Ge(100)-(2×1), with one H on each dimer atom, etch step (*Ge)GeF3 + HCl(g) → *GeH + GeClF3(g) (HCl breaking the last Ge-Ge back bond; once the site has reacted with 2 HF), 1.28 nm² cell | r2SCAN+rVV10 (remark: this method missed its lab check on barriers; may include the relief of strain in an etched pit; other bonds change too) | reverse barrier (from an intermediate) 0.61 eV
dimer-reconstructed Si(100)-(2×1) surface with each dimer atom capped by one H, etch step (*Si)2(*SiH)SiH + HF(g) + NH3(g) → (*Si)2(*SiH)SiF + H2(g) + NH3(g) (HF replacing H, with NH3 as the proton's relay), 1.18 nm² slab cell | ωB97M-V//r2SCAN+rVV10 with a CCSD(T) cluster correction (remark: r2SCAN+rVV10 missed its lab check on barriers; a barrierless path may exist; a higher saddle may lie on the way; the saddle covers only a later part of the step; the saddle covers only part of the step) | reverse barrier (from the adsorbed products) 1.38 eV
adsorbate-free amorphous HfO$_2$, etch step *HfBr3 + HBr(g) → *HfBr3-Br + H (on 1 O) (HBr splitting its H-Br bond; once the site has reacted with 3 HBr), 1.19 nm² slab cell | RPBE//r2SCAN+rVV10 (remark: not checked against measurements; a higher saddle may lie on the way; a lower path may exist; a surface atom is also pulled from its site; one patch of a glass that a learned potential made; other bonds change too; the product isn't quite the equation's; the saddle covers only a later part of the step; the saddle covers only part of the step; the saddle may be that of another motion) | reverse barrier 0.24 eV
nitrogen vacancy near the Al$_2$O$_3$/GaN(0001) interface, 4.1 Å into the GaN from interface 1, the Ga face, (0001), of GaN against Al2O3, total charge +2, reaction: H in the N vacancy → the vacancy + H on a nearby anion | HSE06 (remark: one path at one site in one model; the products have a lower arrangement; not checked against measurements) | reverse barrier 1.03 eV | reaction energy (final less initial state) 1.29 eV
regular Si-Si bond site in the near-interface region of SiO$_2$ on (001)-oriented Si$_{0.5}$Ge$_{0.5}$ pseudomorphically strained to Si, 1.6 Å into the Si0.5Ge0.5 from interface 1, total charge 0, reaction: Si-Si + HF → Si-F + H-Si | RPBE (remark: one path at one site in one model; the products have a lower arrangement; not checked against measurements) | reverse barrier 1.40 eV | reaction energy (final less initial state) 0.45 eV
missing O atom near the interface of amorphous HfO$_2$ with amorphous In$_2$O$_3$, 1.0 Å into the amorphous HfO2 from interface 1, total charge 0, reaction: the O vacancy + H2 → 2 H on its cations | r²SCAN (remark: one path at one site in one model; an end point may not be fully relaxed; may include a change elsewhere in the stack; more than one step, with one saddle converged; the path dips below its end; not checked against measurements) | reverse barrier 1.30 eV
an O vacancy near the interface of amorphous HfO2 on amorphous InGa3Zn2O8, 0.1 Å into the amorphous HfO2 from interface 2, total charge +1, reaction: H in the O vacancy → the vacancy + H on a nearby anion | HSE06 (remark: one path at one site in one model; the products have a lower arrangement; not checked against measurements) | reverse barrier 0.30 eV | reaction energy (final less initial state) 1.11 eV
a Si dangling bond (backed by one Ge, one O and one Si) near the interface of HfO2/SiO2 on Si0.5Ge0.5(001) strained to Si, 0.7 Å into the Si0.5Ge0.5 from interface 1, the upper (001) face of Si0.5Ge0.5 against SiO2, total charge 0, reaction: Si• + H2O → Si-OH + H | HSE06 (remark: one path at one site in one model; the released atom ends up bonded, not free; the products have a lower arrangement; not checked against measurements) | reverse barrier 0.82 eV
an In dangling bond (backed by two P and one O) near the interface of Al2O3 on In-terminated InP(001), 0.4 Å into the InP from interface 2, the lower cation-terminated (001) face of InP against Al2O3, total charge 0, reaction: In• + H2O → In-OH + H | LC-ωPBE (remark: one path at one site in one model; the released atom ends up bonded, not free; the products have a lower arrangement; not checked against measurements) | reverse barrier 0.54 eV
an O vacancy near the interface of orthorhombic Hf0.5Zr0.5O2(100) on amorphous SiO2, 5.0 Å into the amorphous SiO2 from interface 1, total charge 0, reaction: Si-Si + a free H atom → Si• + H-Si, or a bridge of H | r²SCAN (remark: one path at one site in one model; may include a change elsewhere in the stack; not checked against measurements) | reverse barrier 1.54 eV
Si$_4$O$_5$N$_2$/Si(001), Si dangling bond (backed by three Si, a model of the Pb1 centre) near the interface, 1.0 Å into the Si from interface 2, total charge 0, reaction: Si• + H2O → Si-OH + H | r²SCAN (remark: one path at one site in one model; the bonds that change differ from those named; the released atom ends up bonded, not free; not checked against measurements) | reverse barrier 0.53 eV
clean Si(001) 2×1, reaction Si2H6(g) → Si2H5* + H* (dissociative adsorption; Si2H5 goes to the Si atom and H to the As atom) at the two atoms of one dimer (bare Si and bare As), in-plane supercell area 2.36 nm² | rev-vdW-DF2//r2SCAN+rVV10 (remark: r2SCAN+rVV10 missed its lab check on barriers; a lower path may exist; its electronic state is in doubt) | reverse barrier 1.55 eV